r2SCAN gives the Al-for-Mo substitution at the coincidence interface of TiN(001) on tetragonal MoSi2(110) (substituting on the most compressed Mo site, one solute atom per 1.06 nm², matched at 6:12 surface cells, rotated by 1.7°, TiN strained by 2.7% and -3.8%) (remark: not checked against measurements; an idealized interface, with no sites tried inside the TiN; a lower, rearranged form isn't counted) a solute segregation energy, referenced to a substitutional site in bulk MoSi2 (negative values favour segregation) of -0.49 eV.
PBEsol gives Sn on the Mo site at the (112)[1-10] symmetric tilt grain boundary in C11b MoSi2 (one solute atom per 0.82 nm²) (remark: not checked against measurements) a segregation energy at the most stable site, relative to a substitutional site in bulk MoSi2 (negative = favorable segregation) of -2.14 eV.